Computed values

α-cristobalite SiO2 (101) with silanol number αOH = 4.9 nm⁻² (single silanols), O atom (in C4H10AlO4; bonded to H and O; accepting an H bond from O, donating an H bond to O) of the adsorbed product of the step O-AlMe(OiPr)* + O3 → O-Al(OiPr)(CH2-OOOH)* (earlier: AlMe2(OiPr) monomer binds at O-H and loses Me as CH4), at a coverage of 0.61/nm² by r2SCAN on r2SCAN+rVV10 geometries (remark: the product may have lower forms) -> initial-state Bader charge of O (no core hole) -0.68 e
zinc-blende GaAs (F-43m), Te on As's site, charge +1, no free-carrier scattering, 1e20 defects/cm³ by HSE06 (partly with r2SCAN force constants) + T-matrix and Boltzmann transport (remark: the same calculation in r2SCAN missed its lab check on dopants that give free carriers; the defect's scattering is probably a little low) -> average inverse relaxation time for phonon-defect scattering at 0.5 THz (force-constant change ΔK only) 0.0033 ns⁻¹, average inverse relaxation time for phonon-defect scattering at 1 THz (force-constant change ΔK only) 0.072 ns⁻¹, average inverse relaxation time for phonon-defect scattering at 1.5 THz (force-constant change ΔK only) 0.84 ns⁻¹, average inverse relaxation time for phonon-defect scattering at 2 THz (force-constant change ΔK only) 8.1 ns⁻¹, average inverse relaxation time for phonon-defect scattering at 3 THz (force-constant change ΔK only) 9.3 ns⁻¹, average inverse relaxation time for phonon-defect scattering at 4 THz (force-constant change ΔK only) 1.3 ns⁻¹
amorphous oxide of In and Zn in the atomic ratio 1:3, O atom (bonded to 2 In and 2 Zn at 2.00 to 2.16 Å), non-defective cell, melt-quench realization 3 by HSE06 on r2SCAN geometries (remark: such values missed their lab check; a learned potential made the glass) -> oxygen-17 quadrupolar coupling C_Q 2.59 MHz
interstitial Co inside the layer in free-standing monolayer 1T-SnS2 by HSE06 (remark: the same atoms are lower as another defect; a hybrid suits the metal reservoir poorly; not checked against measurements) -> neutral formation energy referenced to hcp Co 1.24 eV
a shorted capacitor of polar (Pca21) ZrO2 (001) between RhAl(110) electrodes, 8 cation planes thick, CsCl-type RhAl strained to fit the film, abrupt single-domain model, polarization counted from cubic fluorite, planes counted from the interface that the polarization points away from by r2SCAN+rVV10 (remark: not checked against measurements) -> DOS(EF) of cation plane 7 0.0042 per eV per cation, DOS(EF) of cation plane 8 0.076 per eV per cation
aqueous cleavage of the Si-O bond of Si(OSi(OH)3)2(OH)-OSi(OH)3 (a cluster model of SiO2) by OH⁻, 3 extra explicit H2O, [etchant] = 1 M, associative pathway by ωB97M-V/C-PCM//B3LYP-D4 (remark: this method missed its lab check; in ωB97M-V/SMD it lies below a neighboring minimum, so is no barrier from that side) -> relative Gibbs energy of TS1 (Si-O formation, 25 °C, separated reactants taken as zero) 9.2 kJ mol⁻¹, free energy of the hydrogen-transfer transition state TS2 with respect to the isolated reactants at 25 °C 3.9 kJ mol⁻¹
p(2×2) asymmetric-dimer model of clean Ge(100), one impact of a neutral 25 eV Ar atom, incident along the normal, on a line that passes 0.78 Å from Ge 3.0 Å below the top and 1.28 Å from Ge 4.4 Å below the top, slab at 0 K, depths below the host's highest atom, negative above it by r2SCAN molecular dynamics (remark: one trajectory, not a mean) -> kinetic energy of the projectile at t = 1.2 fs 25.03 eV, kinetic energy of the projectile at t = 7.1 fs 25.01 eV, kinetic energy of the projectile at t = 13 fs 24.87 eV, kinetic energy of the projectile at t = 19 fs 24.29 eV, kinetic energy of the projectile at t = 25 fs 22.52 eV, kinetic energy of the projectile at t = 31.5 fs 18.28 eV
β-Si3N4 (P63/m), substitutional In impurity at the Si site, relaxed off-site In, interstitial–vacancy-like configuration, defect charge -3 by PBEsol (partly with r2SCAN force constants) + T-matrix (remark: not checked against measurements; the defect's scattering is probably a little low; a weak resonance can come from the cell's size; this method makes the pure crystal's conductivity far too high) -> resonance frequency for phonon scattering 2.5 THz
AlH2I adsorbed on the Mo(110) surface by RPBE//rev-vdW-DF2 (remark: the same calculation in rev-vdW-DF2 missed its lab check; a bond is so stretched that an adsorbate may be little more than its pieces) -> chemisorption or physisorption energy (negative if bound) -2.83 eV, formation energy, ΔE_form, using solid Al, HI gas and H2 gas as references -2.94 eV
phosphorus–oxygen bond rupture in a cluster model of P2O5–SiO2 glass, PO(OH)2-OPO(OH)2, through acid hydrolysis with the H3O⁺ ion in aqueous media, 3 extra explicit H2O, [etchant] = 1 M, associative pathway by ωB97M-V/C-PCM//B3LYP-D4 (remark: this method missed its lab check; in ωB97M-V/SMD it lies below a neighboring minimum, so is no barrier from that side; probably too high, as the hydronium must stay beside the bond) -> Gibbs free energy of the first transition state (P-O bond formation and H transfer) relative to the separated reactants at 25 °C 70.9 kJ mol⁻¹
Al in place of one Si atom 4.5 Å below the Si-terminated IrSi(011) surface, axes b < a < c by RPBE on rescaled rev-vdW-DF2 geometries (remark: the same calculation in rev-vdW-DF2 missed its lab check on pure metals) -> substitutional energy of Al at the Si site (μ_Al and μ_Si from the pure solids) 0.28 eV
free-standing (111) slab of polar orthorhombic (Pca21) Hf0.5Zr0.5O2 with 8 cation layers, 4 H2O adsorbed per side and 1 H⁺ moved to the negative side from the positive side for every 45 Å², alternately stacked Hf and Zr planes, polar direction parallel to c by r2SCAN+rVV10 (remark: not checked against measurements) -> interlayer spacing between cation layers 1 and 2 (numbered from the positively polarized surface) 2.932 Å, interlayer spacing between cation layers 2 and 3 (numbered from the positively polarized surface) 2.940 Å, interlayer spacing between cation layers 3 and 4 (numbered from the positively polarized surface) 2.946 Å, interlayer spacing between cation layers 4 and 5 (numbered from the positively polarized surface) 2.948 Å, interlayer spacing between cation layers 5 and 6 (numbered from the positively polarized surface) 2.951 Å, interlayer spacing between cation layers 6 and 7 (numbered from the positively polarized surface) 2.948 Å
CH3CH2CHC* → CH3CHCHC* + H* on N/Ti-terminated TiN(100) by rev-vdW-DF2 (remark: not checked against measurements) -> reaction energy relative to isolated adsorbed species, without coadsorbate interactions 0.91 eV
SrF2(111) surface, reaction Sr* + F* + CH4(g) → Sr(CH3)* + HF(g) at a top Sr atom (originally bonded to 7 F), 1.29 nm^2 surface supercell by rev-vdW-DF2//r2SCAN+rVV10 (remark: not checked against measurements) -> reaction energy ΔE for taking up the ligand 3.15 eV
gaseous Fe(CO)(NO)⁻, singlet, anion of: carbonyl(nitrosyl)iron by ωB97X-D3(BJ) -> Hirshfeld atomic charge of Fe -0.10 e, Hirshfeld charge of the carbonyl ligand -0.46 e, Hirshfeld charge on the nitrosyl ligand -0.45 e
a-InGaZnO4 (low density, 4.75 g/cc), In atom (bonded to 5 O; 3.85 Å from the defect) at interstitial H (charge -1; as H on metal; nearest metals Ga at 1.7 Å, Zn at 1.7 Å, Zn at 3.4 Å, In at 3.6 Å and Zn at 3.6 Å) by LAK on r2SCAN geometries (remark: such values missed their lab check, which had only other elements; a learned potential made the glass; usually not the lowest form at this charge) -> ¹¹⁵In quadrupolar coupling constant C_Q 169 MHz